## beta-acetonitrile (C2H3N), at 2 GPa
rVV10 results
electron effective mass: 1.04 m0

## SiF4 [C2/c], on the lattice of GeF4
MGGAC results
electron effective mass: 0.64 m0

## AuBr3 (gold bromide) [P2_1/c]
r²SCAN+D3(BJ) results
electron effective mass: 1.08 m0

## Cr2CdGeO6 [R3], on the lattice of CdCr2SnO6
PBEsol results
electron effective mass: 1.35 m0

## C4Br4S3 [P-1]
HLE17 results
remark: doubtful
electron effective mass: 2.20 m0

## C16H22Br6F2Sb2Sn [P-1]
HSE06+D3(BJ) results
electron effective mass: 1.94 m0

## ScTlSe2O8 [P-3m1]
PBEsol results
electron effective mass: 0.62 m0

## Ga2BiSbO8 [Immm]
r²SCAN results
electron effective mass: 0.17 m0

## hexagonal CdTe
PBEsol results
electron effective mass: 0.06 m0
observed: CdTe (F-43m): electron mass = 0.11 m_e (density-of-states)

## SrSc2O4 (strontium scandium oxide) [C2/m]
vdW-DF2 results
electron effective mass: 1.95 m0

## SnZrO3 (tin zirconium oxide) [Amm2], +0.5% biaxial strain in the (010) plane
LMBJ results
electron effective mass: 0.43 m0

## Mg6S5Se [C2/m]
r²SCAN results
remark: doubtful
electron effective mass: 0.34 m0